compound  case  functional  remark  result
alpha-cristobalite SiO2 (101) surface, single silanol coverage 4.9 /nm²  reaction Mo(CO)6 → Mo(CO)5* + CO (neutral ligand's displacement), 1.63 nm² simulation cell  r²SCAN+rVV10  -  TS distance between the Mo and O atoms that become bonded 2.72 Å; d(Mo–C) at the TS (bond cleaved) 2.83 Å; lower bound on the TS imaginary frequency 110 cm^-1
OH-terminated amorphous TiO2 (4.1 OH nm⁻²)  reaction MoO2Br2 → MoO2Br* + Br*, 1.46 nm² periodic slab model  r²SCAN+rVV10  one patch of a glass that a learned potential made; the saddle may be that of another motion  Mo–O separation at the saddle point for the bond that forms 2.05 Å; Br–Ti separation at the saddle point for the bond that forms 2.57 Å; dTS(Mo–Br) of the bond cleaved in the reaction 3.58 Å; lower limit of the transition-state imaginary frequency 34 cm^-1
Si(100)-2×1 fully covered by H–Si–Si–OH dimers with the same orientation along the row  reaction Mo(CO)6 → Mo(CO)5* + CO, 1.18 nm² periodic slab model  r²SCAN+rVV10  -  Mo–O separation at the saddle point for the bond that forms 2.75 Å; dTS(Mo–C) of the bond cleaved in the reaction 2.75 Å; lower limit of the transition-state imaginary frequency 129 cm^-1; zero-point energy difference between the transition state and the separated reactants -0.01 eV
bare cubic TaN(100), distorted  reaction MoO2Cl2 → MoOCl2* + O*, 1.54 nm² periodic slab model  r²SCAN+rVV10  its electronic state is in doubt; other bonds change too; the ideal slab's distortion is peculiar to this cell; the saddle may be that of another motion  dTS(Mo–O) of the bond cleaved in the reaction 3.15 Å; lower limit of the transition-state imaginary frequency 118 cm^-1
hydroxylated monoclinic ZrO2(-111), with 4.5 bridging OH per nm²  reaction MoCl5 → MoCl4* + Cl*, 1.33 nm² cell  r²SCAN+rVV10  an unconfirmed saddle; other bonds change too; the saddle may be that of another motion  Mo–O separation at the saddle point for the bond that forms 1.71 Å; Cl–Zr separation at the saddle point for the bond that forms 2.54 Å; dTS(Mo–Cl) of the bond cleaved in the reaction 3.56 Å; lower limit of the transition-state imaginary frequency 25 cm^-1
a-HfO2 surface covered with fluorine at 6.7 atoms/nm²  reaction MoF6 → MoF5* + F* (with one of the surface's O pulled off it and onto the Mo in the product's settled form), 1.19 nm² periodic slab model  r²SCAN+rVV10  one patch of a glass that a learned potential made; the slab has a lower form  Mo–O separation at the saddle point for the bond that forms 1.74 Å; F–Hf separation at the saddle point for the bond that forms 2.00 Å; dTS(Mo–F) of the bond cleaved in the reaction 2.57 Å; lower limit of the transition-state imaginary frequency 130 cm^-1; zero-point energy difference between the transition state and the separated reactants 0.03 eV
model native oxide of W: a-WO3, 4.1 OH nm⁻²  reaction MoOCl4 → MoOCl3* + Cl*, 1.46 nm² periodic slab model  r²SCAN+rVV10  one patch of a glass that a learned potential made  Mo–O separation at the saddle point for the bond that forms 1.92 Å; Cl–W separation at the saddle point for the bond that forms 3.58 Å; dTS(Mo–Cl) of the bond cleaved in the reaction 2.43 Å; lower limit of the transition-state imaginary frequency 37 cm^-1
Cu2O(100) with 5.6 bridging OH per nm² (a model of copper's native oxide)  reaction MoCl5 → MoCl4* + Cl*, 1.43 nm² cell  r²SCAN+rVV10  -  Mo–O separation at the saddle point for the bond that forms 2.02 Å; Cl–Cu separation at the saddle point for the bond that forms 2.49 Å; dTS(Mo–Cl) of the bond cleaved in the reaction 3.62 Å; lower limit of the transition-state imaginary frequency 36 cm^-1